Simulation summary

GGA-PBEsol predicts that the (10-10) surface of 1T-LiTiS2 in P-3m1 (11.7 Å film) has a density of states within about 0.2 eV of the Fermi level of 0.361 states/eV per atom.
GGA-PBE predicts that the (110) surface of B2 NiMn in Pm-3m (6.1 Å film) has a density of states within about 0.2 eV of the Fermi level of 0.772 states/eV per atom, a spin polarisation near the Fermi level of -13.47 % and a largest spin moment on one atom of 3.563 μB.
optB88-vdW predicts that the (110) surface of Be2MnCo in Fm-3m (5.6 Å slab) has a density of states within about 0.2 eV of the Fermi level of 0.692 states/eV per atom, a spin polarisation near the Fermi level of -22.82 % and a largest spin moment on one atom of 3.028 μB.
r²SCAN predicts that a (001) film of NiSi (about 11 Å thick, with Pd for the outermost Ni) has a density of states within about 0.2 eV of the Fermi level of 0.295 states/eV per atom.
GGA-PBEsol gives the (010) surface of HfNiGeSi in P21/m (5.5 Å slab) a density of states within about 0.2 eV of the Fermi level of 0.716 states/eV per atom.
revPBE predicts that NaHg2 in P6/mmm has a density of states within about 0.2 eV of the Fermi level of 0.314 states/eV per atom and a mean Fermi velocity of 10.48 10⁵ m/s.
vdW-DF-cx predicts that FeCoB2 in Amm2 has a density of states within about 0.2 eV of the Fermi level of 0.652 states/eV per atom, a mean Fermi velocity of 2.038 10⁵ m/s, a spin polarisation near the Fermi level of -34.40 % and a largest spin moment on one atom of 0.945 μB.
GGA-PBE gives the (111) surface of damiaoite (PtIn2) (7.5 Å slab) (remark: doubtful: the k-mesh, or the interpolation on it, may be too coarse) a density of states within about 0.2 eV of the Fermi level of 0.519 states/eV per atom.
GGA-PBE predicts that the (110) surface of Pt2Mo-type MoNi2 (10.5 Å slab) has a density of states within about 0.2 eV of the Fermi level of 0.855 states/eV per atom.
LDA gives the (010) surface of HfTiGe2 in Amm2 (7.6 Å slab) a density of states within about 0.2 eV of the Fermi level of 0.777 states/eV per atom.
PBE+D3(BJ) gives a nanosheet of In2GaSe4 in P3m1 (2 layers thick) a density of states within about 0.2 eV of the Fermi level of 0.445 states/eV per atom.
PBE+D3(BJ) gives a nanosheet of Mo2ReS5Se in Cm (2 layers thick) a density of states within about 0.2 eV of the Fermi level of 0.553 states/eV per atom.
GGA-PBE predicts that a thin film exposing the (101) face of LaFe2P2 (roughly 7 angstroms thick, using the ordered phase's crystallographic axes, outermost phosphorus atoms replaced by bismuth) has a density of states within about 0.2 eV of the Fermi level of 0.633 states/eV per atom, a spin polarisation near the Fermi level of -35.02 % and a largest spin moment on one atom of 1.919 μB.
GGA-PBE predicts that NbC (niobium(IV) carbide) in P63/mmc has a density of states within about 0.2 eV of the Fermi level of 0.231 states/eV per atom.
GGA-PBE gives the (001) surface of CoNiGeSi in P21 (4.6 Å slab) a density of states within about 0.2 eV of the Fermi level of 0.770 states/eV per atom.
GGA-PBE predicts that a (001) film of NiAl2 (about 12 Å thick ({001} on the underlying tetragonal axes), with In for the outermost Al) has a density of states within about 0.2 eV of the Fermi level of 0.534 states/eV per atom.
r²SCAN gives the (100) surface of ε-Cu3Sn in Pmmn (4.3 Å slab) a density of states within about 0.2 eV of the Fermi level of 0.485 states/eV per atom.
GGA-PBE predicts that the (10-11) surface of AuAg2 in P-3m1 (12.0 Å slab) has a density of states within about 0.2 eV of the Fermi level of 0.303 states/eV per atom.
GGA-PBE predicts that the (11-20) surface of BaSi2 in P6/mmm (6.1 Å film) has a density of states within about 0.2 eV of the Fermi level of 0.459 states/eV per atom.
GGA-PBEsol gives the (001) surface of Hf2TiC3 in Immm (14.3 Å slab) a density of states within about 0.2 eV of the Fermi level of 0.272 states/eV per atom.
r2SCAN+D3(BJ) gives the (001) surface of fcc aluminium (18.1 Å slab) a density of states within about 0.2 eV of the Fermi level of 0.374 states/eV per atom.
revPBE gives the (100) surface of TiNiSi2 in Pmn21 (7.6 Å slab) a density of states within about 0.2 eV of the Fermi level of 0.459 states/eV per atom.
optB88-vdW gives the (10-10) surface of niggliite (PtSn) (10.7 Å slab) a density of states within about 0.2 eV of the Fermi level of 0.412 states/eV per atom.
GGA-PBE predicts that a (110) film of CoTi (about 12 Å thick) has a density of states within about 0.2 eV of the Fermi level of 0.973 states/eV per atom.
GGA-PBE gives the (100) surface of WRuO4 in Cmmm (6.8 Å film) a density of states within about 0.2 eV of the Fermi level of 0.614 states/eV per atom.
GGA-PBEsol gives the (010) surface of PtPdGe2 in P21/m (3.6 Å slab) a density of states within about 0.2 eV of the Fermi level of 0.376 states/eV per atom.
r²SCAN gives 2H-niobium disulphide a density of states within about 0.2 eV of the Fermi level of 0.890 states/eV per atom.
LDA predicts that PbGeCSi in P3m1 has a density of states within about 0.2 eV of the Fermi level of 0.131 states/eV per atom, a shear modulus (Hill average) of 59.93 GPa, a Young's modulus (Hill average) of 147.7 GPa, an elastic constant C11 of 185.0 GPa, an elastic constant C12 of 56.90 GPa and an elastic constant C13 of 27.94 GPa.
GGA-PBE predicts that the (001) surface of TiMo2Si6 in C222 (13.0 Å slab) has a density of states within about 0.2 eV of the Fermi level of 0.468 states/eV per atom.
LDA gives a thin film exposing the (10-10) face of Ru (ruthenium metal) (t ≈ 9 Å, outermost Ru atoms replaced with Mo) a density of states within about 0.2 eV of the Fermi level of 1.058 states/eV per atom.
AM05 predicts that the (0001) surface of omega-zirconium in P6/mmm (5.2 Å slab) has a density of states within about 0.2 eV of the Fermi level of 1.665 states/eV per atom.
GGA-PBE predicts that L12 PtAu3 in Pm-3m has a density of states within about 0.2 eV of the Fermi level of 0.481 states/eV per atom.